| formula | symmetry | method | mixing enthalpy with respect to F4̄3m SnGe and F4̄3m SnC [meV per atom] |
|---|---|---|---|
| cubic Sn₄Ge₃C | P4̄3m | SevenNet-l3i5 (machine-learned potential) | 142.0 |